Computed values

We ran HSE12s+SOC on BaYAgTe3 (Cmcm) and found that its calculated direct band gap is 1.463 eV.